Simulation summary

According to r²SCAN+rVV10, In3SnBr5 in P212121, orthorhombic has an energy of formation of -0.76 eV/atom. At the r2SCAN meta-GGA level, K2PrZr(PO4)3 in P213, cubic shows an energy of formation of -2.93 eV/atom. At the r2SCAN meta-GGA level, Sr2CdO2Br2 in C2/m shows an energy of formation of -2.29 eV/atom. According to r²SCAN+rVV10, Rb5TlI6 in C2/m, monoclinic has an energy of formation of -1.54 eV/atom. According to r²SCAN+U, RbCaPuBr6 in P-31c, trigonal has an energy of formation of -2.12 eV/atom. According to r2SCAN meta-GGA, LiC4PN4F2 in Pbcm, orthorhombic has an energy of formation of -0.35 eV/atom. At the r²SCAN+rVV10 level, Ca4YSe5 in I4/m shows an energy of formation of -2.26 eV/atom. According to r2SCAN meta-GGA, Ba2UO5 in C2/c, monoclinic has an energy of formation of -3.37 eV/atom. According to r2SCAN meta-GGA, La2CuCdAs2O2 in P-4m2 has an energy of formation of -1.94 eV/atom. At the r2SCAN meta-GGA level, Hf2RhGa2 in P4/mbm shows an energy of formation of -0.73 eV/atom. At the r2SCAN meta-GGA level, RuAsTe in P21, monoclinic shows an energy of formation of -0.39 eV/atom. According to r2SCAN meta-GGA, BaPtP2 in P2/m, monoclinic has an energy of formation of -1.05 eV/atom. According to r2SCAN meta-GGA, Al2(HPO3)3·4H2O in P21 has an energy of formation of -1.75 eV/atom. At the r2SCAN meta-GGA level, NaCuTiO3 in Pnma shows an energy of formation of -2.27 eV/atom. At the r2SCAN meta-GGA level, Ca5Ni2Sb in I4/mcm, tetragonal shows an energy of formation of -0.41 eV/atom. According to r2SCAN meta-GGA, Fe5RuAl6 in P2/m, monoclinic has an energy of formation of -0.29 eV/atom. At the r2SCAN meta-GGA level, Hf2Ir3Al in P63/mmc shows an energy of formation of -0.97 eV/atom. According to r²SCAN+rVV10, In2SiSeS2 in C2/m has an energy of formation of -0.51 eV/atom. At the r²SCAN+rVV10 level, Rb2ScUSe4 in P2/m, monoclinic shows an energy of formation of -1.72 eV/atom. According to r2SCAN meta-GGA, Y3Ga2Al7 in Cmmm has an energy of formation of -0.44 eV/atom. At the r²SCAN+rVV10 level, Cu3I2Cl in Imm2, orthorhombic shows an energy of formation of -0.29 eV/atom. At the r2SCAN meta-GGA level, MgPdPt4Sb in P4/mmm, tetragonal shows an energy of formation of -0.53 eV/atom. At the r²SCAN+rVV10 level, SrCu2Te2 in P-3m1, trigonal shows an energy of formation of -0.76 eV/atom. According to r2SCAN meta-GGA, YRh3Al2 in P6/mmm, hexagonal has an energy of formation of -0.94 eV/atom. At the r2SCAN meta-GGA level, HfCo4Sn in F-43m, cubic shows an energy of formation of -0.15 eV/atom. At the r²SCAN+rVV10 level, CrAsS4 in C2/m, monoclinic shows an energy of formation of -0.45 eV/atom. At the r²SCAN+rVV10 level, ZrOSCl6 in P21/c shows an energy of formation of -1.51 eV/atom. According to r2SCAN meta-GGA, Ti2VS4 in C2/m has an energy of formation of -1.56 eV/atom. At the r²SCAN+U level, TlCu3Co4O12 in Im-3, cubic shows an energy of formation of -0.88 eV/atom. At the r²SCAN+rVV10 level, RbNpPo2 in R-3m, rhombohedral shows an energy of formation of -1.16 eV/atom. At the r2SCAN meta-GGA level, LaCo2Sn2 in C2/m, monoclinic shows an energy of formation of -0.30 eV/atom. According to r2SCAN meta-GGA, TiNbPd6 in P4/mmm, tetragonal has an energy of formation of -0.48 eV/atom.